Calculated properties

1. LaAgAl in P-62m: r2SCAN orbital-resolved DOS at EF for La 5d (eV⁻¹ per La atom) 1.11, orbital-resolved DOS at EF for La 4f (eV⁻¹ per La atom) 0.083, orbital-resolved DOS at EF for Ag 4d (eV⁻¹ per Ag atom) 0.056, orbital-resolved DOS at EF for Al 3p (eV⁻¹ per Al atom) 0.44
2. BaReO4 in I41/a: r2SCAN shortest Re–O distance 1.78 Å, shortest Ba–O distance 2.74 Å
3. Hf2Cu3Ga4 in Cmce: r2SCAN N(EF) 0.30 per eV per atom
4. Ni2NbIn in Fm-3m: r2SCAN mean Bader charge on nickel atoms -0.62 e, mean Bader charge on niobium atoms 1.10 e, mean Bader charge on indium atoms 0.15 e
5. Co(VO)2(PO4)2·4H2O in P-1: HSE06 computed Eg^dir 4.09 eV
6. SrMg7Ag5 in Imm2: r2SCAN per-atom electron population of the occupied Ag(4d) states 9.9, centroid of the occupied Ag 4d PDOS (EF = 0) -5.16 eV
7. BaSn2 in P-3m1: r2SCAN R(450 nm) 50 %, R(550 nm) 48 %, R(633 nm) 48 %, R(650 nm) 48 %
8. BaAu2GaSn in P4/nmm: r2SCAN ΔHf -0.63 eV atom⁻¹
9. SrY2PdO6 in P21/c: r2SCAN me* (DOS) 5.6 m_e, electron effective density of states (Nc) at room temperature 3.3e+20 cm⁻³, spacing of the two lowest CBs 0.00 eV, effective hole mass 3.2 m_e, mh* (DOS) 3.3 m_e, effective density of states in the valence band at room temperature 1.5e+20 cm⁻³
10. AuScSnSeS2 in Cmcm: r2SCAN mean Bader charge on gold atoms -0.01 e, mean Bader charge on scandium atoms 1.87 e, mean Bader charge on tin atoms 1.09 e, mean Bader charge on selenium atoms -0.99 e, mean Bader charge on sulfur atoms -0.98 e
11. Sr3BiO6 in R-3: r2SCAN net magnetization 0.10 μ_B/atom
12. Pt3Zn2 in P4/mmm: r2SCAN lightness (L*) 82, a* coordinate in CIELAB color space 0.00, colour coordinate b* 5, CIE 1976 a,b chroma 5